## cubic PtVSi in F-43m
PBEsol results
total magnetic moment per atom: 0.33 Bohr magnetons per atom

## rhombohedral FeMnC2O6 in R-3
PBE results
total magnetic moment per atom: 0.10 Bohr magnetons per atom

## tetragonal Co2GdGe2 in I4/mmm
PBEsol results
remark: doubtful
total magnetic moment per atom: 1.41 Bohr magnetons per atom

## orthorhombic Co6GdGe6 in Cmcm
PBE+U results
total magnetic moment per atom: 0.56 Bohr magnetons per atom

## HfNiB4 in Pbam
PBE results
total magnetic moment per atom: 0.00 Bohr magnetons per atom

## rhombohedral BiCo3InS2 in R-3m, -1.5% biaxial strain in the (0001) plane
PBE results
total magnetic moment per atom: 0.13 Bohr magnetons per atom

## rhombohedral Cr2Co2SrO8 in R-3
r2SCAN results
total magnetic moment per atom: 0.00 Bohr magnetons per atom

## NiVBiO6 in Cc
HSE06 results
total magnetic moment per atom: 0.22 Bohr magnetons per atom